Within r2SCAN, TaV3Ir2Co4 (Amm2) is found to have a density of states within about 0.4 eV of the Fermi level of 0.867 states/eV per atom and an energy of mixing from Ta2IrCo2 and V2IrCo2 in the P4/mbm structure of 20.74 meV/atom.

Within optB88-vdW, SnGe5SeTe5 (P1) is found to have a computed widest gap near the Fermi level of 0.516 eV and a computed gap between filled and empty levels of 0.516 eV.

A substitutional In impurity at the Ge site in Hf3Zr2Ge3 (P63/mcm) (1 of 12 replaced) was studied in HSE06, where its density of states within about 0.4 eV of the Fermi level equals 0.377 states/eV per atom.

A substitutional As impurity at the P site in P2S3 (Pmn21) (1 of 16 replaced) was studied in HSEsol, where its computed widest gap near the Fermi level equals 3.208 eV and its computed gap between filled and empty levels equals 3.208 eV.

Within PBEsol, Lu substituting for V in V (Im-3m) (1 in 32) is found to have a substitution energy of 1.98 eV.

A 2D form of AgBSe2 was studied in r2SCAN, where its computed widest gap near the Fermi level equals 1.834 eV and its computed gap between filled and empty levels equals 1.834 eV.

Within r2SCAN, a substitutional Sn impurity at the In site (next to 3 Cu, 3 In and 8 Ni) in Ni5Cu3In4 (P3m1) (1 of 12 replaced) is found to have a density of states within about 0.4 eV of the Fermi level of 0.533 states/eV per atom.

Within HSE06, Se substituting for S (3-fold site) in LaCuS2 (P21/c) (1 in 16) is found to have a computed widest gap near the Fermi level of 2.117 eV and a computed gap between filled and empty levels of 2.117 eV.

TlHSnF6 (P1) was studied in HSE06, where its computed widest gap near the Fermi level equals 5.801 eV and its computed gap between filled and empty levels equals 5.801 eV.

TaMo3SeS5Te2 (Cm) was studied in r2SCAN (remark: doubtful: it includes the strain energy of another functional's geometry), where its energy of formation equals -0.81 eV per atom.

Within HSE06, a neutral S vacancy defect (site 2 of 2) in SnSTe (R3m) (24-atom host supercell) is found to have a density of states within about 0.4 eV of the Fermi level of 0.183 states/eV per atom.

Within r2SCAN, the (0001) facet of Pd3Te2 (R32) (slab thickness = 10.6 Å) is found to have a surface energy of 1.06 J/m².

A substitutional vanadium impurity at the Cr site in CrMn2Ni (P4/mmm) (1 of 8 replaced) was studied in PBEsol (remark: doubtful), where its lattice constant a equals 2.893 Å, its lattice constant c equals 5.452 Å, its mean distance from the doped site to its 14 nearest neighbours equals 2.622 Å and its change in volume per atom equals 0.547 %.

A slab cut parallel to the (100) plane of Ru2Co3 (~11 Å slab cut parallel to {211} of the cubic parent structure, with Ag occupying the outermost Ru sites) was studied in r2SCAN, where its computed band gap equals 0.00 eV.

CsGaBr4 (Pnma) was studied in AM05, where its energy of formation equals -1.41 eV per atom.

Experimentally, undoped MgCu2SiS4 (orthorhombic, Pmn21) has a band gap of 3.2 eV. A substitutional Br impurity at the S site (site 2 of 3) in wurtzite-stannite MgCu2SiS4 (1 of 16 replaced) was studied in HISS, where its computed widest gap near the Fermi level equals 1.914 eV, its computed gap between filled and empty levels equals 1.914 eV, its net spin moment of the cell equals 1 μB and its largest spin moment on one atom equals 0.289 μB.